wet-etch step in which aqueous OH⁻ breaks the Si-O bond of the SiO$_{2}$ cluster model Si(OSiH$_{3}$)F$_{2}$-OSiH$_{3}$, 3 further explicit waters, etchant at 1 mol/L, associative path; LC-ωPBE-D3(BJ)/SMD//B3LYP-D4 (remark: this method missed its lab check; the change with temperature is unreliable); per-bond log10 TST rate (rate in s⁻¹) for 1 M etchant at T = 80 °C 2.7
amorphous TiO$_{2}$ film surface with an areal OH density of 4.1/nm², reaction O-H* + MoO2Cl2 → O-MoO2Cl* + HCl at a full inhibitor layer of butylphosphonic acid (bound by BuPO3H2 + OH* → PC4H10O3* + H2O; 3.4 per nm²), 1.46 nm² cell; r2SCAN+rVV10 (remark: not checked against measurements; one patch of a glass that a learned potential made; the separated products may be too high); reaction energy from the separated reactants to the separated products 1.89 eV
HfZrO4 (Pc), interstitial H, polar orthorhombic phase, Hf and Zr in alternate (001) planes, charge 0, spin 1/2, about C1 symmetry, nucleus: Zr with 7 O at 2.05 to 2.25 Å, 3.53 Å from the atom with the most spin; HSE06 (remark: hardly checked against measurements for such a metal; this charge is never the stable one; the orbital term is left out, and may be large; the isotropic part lacks core polarization); axial hyperfine parameter b of ⁹¹Zr (defined by A∥ = a + 2b) 1.00 MHz
splitting of surface-bound BF into adsorbed boron and fluorine atoms on Mo(321); r2SCAN+rVV10//rev-vdW-DF2 (remark: not checked against measurements); ΔE$_{r}$ (each adsorbed species calculated separately) -0.65 eV
electron-induced loss of a singly charged fluorine cation from gas-phase PFCl leaving neutral PCl and 2 free electrons; CCSD(T)//ωB97X-D3(BJ) (remark: not checked against measurements); reaction threshold energy from thermochemistry at 0 K 22.11 eV
the gas-phase ligand exchange MoF6 + BCl3 → MoClF5 + BCl2F; ωB97X-D3(BJ); ΔS of reaction at 1 bar and 298 K 23.1 J/(mol K); zero-point energy correction to the reaction enthalpy 1.0 kJ/mol
monoclinic hafnia (P2$_{1}$/c), V$_{\mathrm{O}}$-Sn$_{\mathrm{Hf}}$ pair, charge +1, spin 1/2, on the O site with 3 Hf at a mean 2.08 Å, about C1 symmetry; PBEsol on HSE06 geometries (remark: this charge is never the stable one); net spin magnetization summed over all Hf sites 0.12 electrons; net spin magnetization summed over all O sites 0.52 electrons; net spin magnetization summed over all Sn sites 0.36 electrons
reaction HBr* → Br* + H* on Si/Ti-terminated C54-TiSi2(131) (axes a < b < c); harmonic transition-state theory on r2SCAN+rVV10//rev-vdW-DF2 (remark: the same calculation in rev-vdW-DF2 missed its lab check on barriers; the saddle is mainly another motion than the bond's breaking); log10 of the rate constant of the forward reaction in s⁻¹ at 200 °C 12.9; log10 of the rate constant of the forward reaction in s⁻¹ at 300 °C 13.0; log10 of the rate constant of the forward reaction in s⁻¹ at 400 °C 13.0; 300 °C reverse rate constant per site at unit coverages, log10(k/s⁻¹) -5.7; log10 of the probability of reaction per surface impingement from the gas at 300 °C -0.3
wurtzite-type GaN with calcium substituted on 8.33% and hafnium on 8.33% of the cation sites, (0001) film at +2% biaxial strain, one quasi-random Ga40Ca4Hf4N48 cell; r2SCAN+rVV10; average Bader charge per Ga atom 1.64 e; average Bader charge per Ca atom 1.47 e; average Bader charge per Hf atom 2.36 e; average Bader charge per N atom -1.69 e
wurtzite AlN alloyed with Sc at 41.7% of the cation sites, stress-free, one quasi-random Al28Sc20N48 cell, uniform polarization reversal through the layered hexagonal structure; PBEsol (remark: not checked against measurements; probably an upper bound); ΔE$_{sw}$ (switching barrier) 20.8 meV per formula unit
Si(100)-p(2×2) + 8.5 H/nm², adsorbed on the bare buckled-dimer surface, reaction H(g) → H(surface), 1.18 nm² cell; HSE06//r2SCAN+rVV10 (remark: r2SCAN+rVV10 missed its lab check on metals; a rebuilt layer, which a real surface needn't reach); mean differential reaction energy over the range from zero to this coverage -3.15 eV
gaseous Rh(thd)(CO), name: carbonyl(2,2,6,6-tetramethyl-3,5-heptanedionato)rhodium; binary-encounter-Bethe (BEB) theory on Hartree-Fock orbitals with an ωB97M-V threshold (remark: not checked against measurements; Hartree-Fock's electronic state may differ from DFT's); k$_{ion}$ (Maxwellian electrons, k$_{BT}$ = 2 eV) 9.5e-16 m³/s; k$_{ion}$ (Maxwellian electrons, k$_{BT}$ = 3 eV) 6.7e-15 m³/s; k$_{ion}$ (Maxwellian electrons, k$_{BT}$ = 5 eV) 4.3e-14 m³/s; k$_{ion}$ (Maxwellian electrons, k$_{BT}$ = 10 eV) 2.3e-13 m³/s
monoclinic ZrO2 (P21/c), Al on Zr's site, charge -1, no free-carrier scattering, 1e20 defects/cm³, axes a < b < c; r2SCAN + T-matrix and Boltzmann transport (remark: this method missed its lab check on dopants that give free carriers; the defect's scattering is probably a little low; the host's anharmonic force constants fit less well than usual); lattice thermal conductivity along the a axis at 300 K 9.33 W/mK; b-axis lattice thermal conductivity κ$_{lat}$ at 300 K 10.7 W/mK; lattice contribution to the thermal conductivity normal to both the a and b axes at 300 K 8.33 W/mK
wurtzite CdS (P63mc), interstitial B; r2SCAN+rVV10 with HSE06 band edges (remark: a lower state may be missing); (1+/0) defect level above the top of the valence band 2.00 eV; (1+/0) defect level below the bottom of the conduction band 0.23 eV
gas-phase dissociation Mo(CO)4(CNMe) → Mo(CO)3(CNMe) + CO, CNMe: methyl isocyanide; r2SCAN-D4//ωB97X-D3(BJ) (remark: not checked against measurements); BDE at 0 K 1.73 eV
anatase TiO2 with 1 La for Ti and 1 Ta for Ti in 16 formula units, lowest arrangement found, stress-free, space group C2, the ideal anatase cell's axes a ≤ b; PBEsol (remark: the same calculation in r2SCAN+rVV10 missed its lab check; the cell is polar, so this may be a frozen ferroelectric's response); wavenumber of the soft transverse optical phonon polarised along a 242 1/cm; b-axis soft-mode frequency 242 1/cm; soft-mode frequency ω$_{s}$ in the c direction 313 1/cm; soft-mode share of the a-axis lattice permittivity 0.14; soft-mode share of the b-axis lattice permittivity 0.14; c-axis soft-mode contribution normalized to the c-axis ionic dielectric constant 0.11
electron-induced loss of a singly charged fluorine cation from gas-phase SiHF$_{2}$ leaving neutral SiHF and 2 free electrons; r2SCAN-D4//ωB97X-D3(BJ) (remark: not checked against measurements); reaction threshold energy from thermochemistry at 0 K 23.02 eV
aqueous cleavage of the Si-Si bond of Si(OH)-Si at a corner of a ten-atom cage cut from silicon and capped with H, as on a (111) face (a cluster model of silicon) by HF, 3 further explicit waters, etchant at 1 mol/L, associative path; PBE0-D3(BJ)/SMD//B3LYP-D4 (remark: this method missed its lab check; no saddle was found, so a constrained structure stands in for it); relative Gibbs energy of TS2 (Si-Si cleavage, 25 °C, separated reactants = 0) 92.7 kJ/mol
Ca-doped m-HfO$_{2}$ (P21/c), 3.12 cat% Ca, with 1.56% compensating O vacancies, clamped to the polar phase's (111) plane at +3% biaxial strain, in its own lowest orientation, one quasi-random Hf31CaO63 cell; r2SCAN+rVV10; Z*(Ca), mean 2.58 e; Z*(Hf), mean 5.12 e; Z*(O), mean -2.56 e
gaseous Hf(NHMe)4, name: tetrakis(methylamido)hafnium; ωB97M-V//ωB97X-D3(BJ); ΔE for cation relaxation from the neutral equilibrium structure -0.74 eV
cleavage of the Si–Si bond in the Si cluster model SiH$_{2}$(SiH$_{3}$)-SiH$_{3}$ by aqueous OH⁻, 3 further explicit waters, etchant at 1 mol/L, associative path; ωB97M-V/SMD//B3LYP-D4 (remark: this method missed its lab check); ΔE$_{el}$(separated reactants → product complex) -122.8 kJ/mol
gaseous AlCl2(OH), name: dichloro(hydroxo)aluminium; binary-encounter-Bethe (BEB) theory on Hartree-Fock orbitals with an ωB97M-V threshold (remark: not checked against measurements); electron-impact total ionization cross section (TICS) at 100 eV 9.70 Å²; electron-impact total ionization cross section (TICS) at 200 eV 7.68 Å²; electron-impact total ionization cross section (TICS) at 500 eV 4.49 Å²; electron-impact total ionization cross section (TICS) at 1000 eV 2.71 Å²
amorphous In-Ga-Zn-O (In:Ga:Zn = 3:1:2), O atom (bonded to 1 In, 2 Ga and 1 Zn; 2.76 Å from the defect) at interstitial H (charge -1; as H on metal; nearest metals Zn at 1.8 Å, In at 1.9 Å, Zn at 2.5 Å, In at 2.7 Å and Ga at 3.3 Å); LAK on r2SCAN geometries (remark: such values missed their lab check; a learned potential made the glass; usually not the lowest form at this charge; includes a lasting rearrangement of the glass); ¹⁷O quadrupolar coupling constant C_Q 3.04 MHz
orthorhombic Al$_{2}$Ti (Cmmm), point defect Ti$_{\mathrm{Al}}$, the 4j Al site, with the a axis shorter than b; r2SCAN + defect scattering theory (remark: not checked against measurements); isotropic average of the dilute-limit defect resistivity per at.% 49.3 μΩ cm per at.%; a-axis residual resistivity per atomic percent in the dilute limit 32.3 μΩ cm per at.%; dρ_0,b/dc (c → 0) 47.0 μΩ cm per at.%; Δρ$_{0}$,c per at.% in the dilute limit 68.5 μΩ cm per at.%